First-principles data

We ran DFT (r2SCAN) on SrSnO3 in R-3 and found that its DOS effective mass m_d* of the conduction band is 0.38 m_e, its effective density of states at the conduction band edge at 300 K is 5.8e+18 per cm³, its ΔE to next CB is 3.34 eV, its hole effective mass m_p* is 3.0 m_e, its effective hole mass for density of states calculations is 11 m_e and its valence-band effective DOS at 300 K is 9.3e+20 per cm³.

When KBaTaS4 in P21/m, no. 11 is calculated with r2SCAN+rVV10, the V_zz at the K nucleus is 0.53 ×10²¹ V/m², the (V_xx − V_yy)/V_zz at the K site is 0.47, the unsigned quadrupole coupling constant (QCC) of K is 0.779 MHz, the highest nuclear quadrupole resonance frequency of potassium is 0.404 MHz, the V_zz at the Ba nucleus is -5.83 ×10²¹ V/m² and the (V_xx − V_yy)/V_zz at the Ba site is 0.85.

We ran DFT (r2SCAN) on Zr2RuPdSb2 in I-42d, no. 122 and found that its electron effective mass in the ab plane is 0.75 m_e and its electron effective mass along [001] is 1.3 m_e.

We ran r2SCAN+rVV10 on CaMgTe2 in R-3m and found that its elastic tensor component C11 is 81.9 GPa, its elastic tensor component C12 is 27.3 GPa, its elastic tensor component C13 is 28.9 GPa, its elastic tensor component C33 is 82.5 GPa, its elastic tensor component C44 is 30.9 GPa and its elastic tensor component C14 is 2.9 GPa.

We ran r2SCAN+SOC on C12H17BrO2 in P-1, no. 2 and found that its valence-band spin splitting is 0.00 meV, its spin-splitting coefficient α_VB is 0.00 eV Å, its SOC-induced conduction-band spin splitting is 0.00 meV and its SOC-induced spin-splitting parameter α (conduction band) is 0.00 eV Å.

When Ba8PtIn2 in C2/m, no. 12 is calculated with DFT (r2SCAN), the per-atom electron population of the occupied Ba(5p) states is 6.0, the mean energy of the filled barium 5p states measured from the Fermi level is -14.47 eV, the per-atom electron population of the occupied Pt(5d) states is 9.5, the mean energy of the filled platinum 5d states measured from the Fermi level is -2.75 eV, the per-atom electron population of the occupied In(5s) states is 1.7 and the mean energy of the filled indium 5s states measured from the Fermi level is -4.89 eV.

When Ca3Pd4Ga4 in I-43m, no. 217 is calculated with DFT (r2SCAN), the average Bader charge of Ca is 1.41 e, the average Bader charge of Pd is -1.01 e and the average Bader charge of Ga is -0.05 e.

When Ba2MgZn3Ga4 in P-4m2, no. 115 is calculated with DFT (r2SCAN), the unsigned quadrupole coupling constant (QCC) of Mg is 2.82 MHz and the highest nuclear quadrupole resonance frequency of magnesium is 0.846 MHz.

We ran DFT (r2SCAN) on SrCaPd2Ga2 in P-3m1, no. 164 and found that its L* (CIELAB colour) is 84, its a* (CIELAB colour) is -4, its CIELAB yellow-blue coordinate b* is 4 and its chroma (C*_ab) is 6.

When In2Cr2F7 in Cmmm, no. 65 is calculated with r2SCAN+U, the average Bader charge of In is 1.26 e, the average Bader charge of Cr is 1.61 e and the average Bader charge of F is -0.82 e.

When Mn3(P2O7)2 in P-1, no. 2 is calculated with r2SCAN+U, the per-atom electron population of the occupied Mn(3d) states is 5.0, the Mn 3d-band center vs. VBM (occupied states) is -3.45 eV, the per-atom electron population of the occupied P(3p) states is 1.1, the P 3p-band center vs. VBM (occupied states) is -6.39 eV, the per-atom electron population of the occupied O(2p) states is 5.0 and the O 2p-band center vs. VBM (occupied states) is -4.03 eV.

We ran r2SCAN+U+rVV10 on PbMnSn2Cl8 in P-1, no. 2 and found that its volume per atom is 28 Å3/atom.